compound	symmetry	case	theory	remark	net magnetic moment [μB per atom]
MnTi₂Te₆	C2/m, no. 12	sheet, 1 monolayer	hybrid DFT (HSE06)	-	0.4
NiTiBaAs₂	-	(100) film, roughly 12 Å in thickness, outermost Ti sites occupied by Zr	HISS	-	0.0
(100) CuEuOSe surface	P4/nmm, no. 129	5.9-Å-thick slab	hybrid DFT (HSE06)	-	1.5
(100) Cr₂As surface	P4/nmm, no. 129	10.5-Å-thick slab	DFT-LDA	doubtful	0.5